bare (111)-oriented rhodium surface, surface Rh atom (bonded to 9 Rh, and to S of the adsorbate; 0.1 Å above the adsorbate-free surface's top heavy atom; one of 2 alike) beside intact adsorbed MeSH, coverage = 1.01/nm2 | RPBE ΔSCF on r2SCAN+rVV10 geometries (remark: its lab check passed, but had no case like this; at best metastable, as a reacted form is lower) | Rh 3d5/2 BE (vs. E_F, one-point calibration to experiment) 307.09 eV | Rh 3d5/2 core-level shift with respect to the substrate line -0.13 eV